DFT results

Cl_O in amorphous In-Ga-Zn-O (In:Ga:Zn = 5:1:6) (threefold O site in the pristine host, with Ga at 1.82 Å and In at 2.13 and 2.19 Å) was studied in HISS (remark: a learned potential made the glass; not checked against measurements; one site in one model), where its E_CBM - E(+/-) equals -1.23 eV.
Within HSE06 on r2SCAN geometries, an H that isn't a hydroxyl's at interstitial H (charge 0; with a neutral H atom or a hole on O) in amorphous mixed oxide of indium, gallium and zinc in the atomic proportions 3:1:2 (remark: a learned potential made the glass; such forms are almost never the stable ones; most sites ionize in HSE06) is found to have an isotropic part of the hydrogen-1 hyperfine tensor averaged over 9 sites of 882 MHz, a lowest of 9 site values of the isotropic ¹H hyperfine parameter of 442 MHz, a ¹H Fermi contact hyperfine coupling (highest of 9 sites) of 1315 MHz, a SD (1σ) of ¹H a_iso over 9 sites of 274 MHz, an isotropic ¹H hyperfine coupling (mean over the 3 sites where it's bonded to 1 In and 1 Zn) of 802 MHz and an isotropic ¹H hyperfine coupling (mean over the 3 sites where it's bonded to 2 Zn) of 752 MHz.
The reaction O-H* + Hf(NMe2)4 → O-Hf(NMe2)3* + HNMe2 (Hf(NMe2)4 = tetrakis(dimethylamido)hafnium) at a full inhibitor layer of ethanol (bound by EtOH + OH* → C2H5O* + H2O; 5.4 per nm²) on amorphous Al2O3 film surface with an areal OH density of 7.2/nm² (lateral cell area 1.11 nm², under 10 Pa of gas) was studied in transition-state theory on rev-vdW-DF2//r2SCAN+rVV10 (remark: not checked against measurements; a surface atom is drawn up, over an unknown barrier; from a constrained structure, not a true saddle; one patch of a glass that a learned potential made; the slab has a lower form; the top may be a constrained point on the way into the layer; with estimated vibrations), where its log10 of the surface reaction rate constant relative to the adsorbed state, k in s⁻¹, T = 250 °C equals -4.4.
Within r2SCAN on HSE06 geometries, a gallium self-interstitial (Ga_i) in zinc-blende GaP (charge 0, spin 1/2, about Cs symmetry, nucleus: P with 4 Ga at 2.33 to 2.36 Å, 5.16 Å from the atom with the most spin) (remark: this charge is never the stable one; the state is in doubt; the isotropic part lacks core polarization) is found to have an isotropic component of the phosphorus-31 hyperfine tensor of 54.9 MHz and a dipolar ³¹P hyperfine coupling T (A∥ = A_iso + 2T) of 4.16 MHz.